Si in place of Hf at the 180° domain wall on (010) in polar orthorhombic (Pca21) Hf0.5Zr0.5O2, with the tetragonal pattern kept and the polar layers in register, cations ordered in planes that alternate along c, at -1% biaxial strain across the polar axis, charge 0, defect at (0, 0, 0) of the non-polar parent's cell, one defect per 53 Å² of wall, wall moving with oxygen staying in its cation tetrahedron / r²SCAN+rVV10 (remark: not checked against measurements; the wall slides freely from some places; an upper bound) / highest overall climb for the wall to pass the defect (easier direction) 1.028 eV / highest overall climb for the wall to pass the defect (harder direction) 1.029 eV
Sr in place of Hf paired with a vacancy of O at the 180° domain wall on (100) in polar orthorhombic (Pca21) Hf0.5Zr0.5O2, with the tetragonal pattern reversed and the polar layers in register, cations ordered in planes that alternate along c, charge 0, defect at (0, 0, 0) and (0.25, -0.25, 0.25) of the non-polar parent's cell, 3-fold O site, one defect per 51 Å² of wall, wall moving with oxygen crossing the cation plane / LDA on r²SCAN+rVV10 geometries (remark: not checked against measurements; the wall slides freely from some places; a well on the path isn't counted) / highest overall climb for the wall to pass the defect (easier direction) 1.273 eV / highest overall climb for the wall to pass the defect (harder direction) 1.292 eV
substitutional Y_Hf defect at the (010) 180° domain wall of Pca2_1 HfO2, tetragonal pattern conserved, polar layers in registry, ε_biax = -2% perpendicular to the polar axis, q = -1, defect at (0, 0, 0) in fractional coordinates of the non-polar parent cell, 52 Å² of wall per defect, O remains in its cation tetrahedron during motion / r²SCAN on r²SCAN+rVV10 geometries (remark: not checked against measurements; uncorrected for its images' field, which can attract the wall) / highest overall climb for the wall to pass the defect (easier direction) 0.458 eV / highest overall climb for the wall to pass the defect (harder direction) 0.587 eV
Mg_Ga–Hf_Ga defect pair at the (21-30) 180° domain wall in wurtzite GaN, IDB* inversion domain boundary, kinks every 2½ unit cells, wall step by motion of these kinks, defect charge 0, positions (0.333, 0.667, 0) and (-0.667, -0.333, 0) in units of the nonpolar parent's lattice vectors, 1 defect per 87 Å² of wall / PBEsol on r²SCAN+rVV10 geometries (remark: not checked against measurements) / highest overall climb for the wall to pass the defect (easier direction) 1.223 eV / highest overall climb for the wall to pass the defect (harder direction) 1.298 eV / barrier for the same area of wall without the defect 1.095 eV
proton bound to O at the head-to-tail 90° domain wall on (011) in polar orthorhombic (Pca21) Hf0.5Zr0.5O2, a twin that exchanges b and c, by the operation (a,c,b), cations ordered in planes that alternate along a, charge +1, defect at (0.25, 0.75, 0.75) of the non-polar parent's cell, 3-fold O site, one defect per 75 Å² of wall, wall moving with oxygen staying in its cation tetrahedron / HSE06 on r²SCAN+rVV10 geometries (remark: not checked against measurements; the periodic cell distorts the wall's potential step; the wall slides freely from some places; uncorrected for its images' field, which can attract the wall) / highest overall climb for the wall to pass the defect (easier direction) 0.399 eV / highest overall climb for the wall to pass the defect (harder direction) 0.601 eV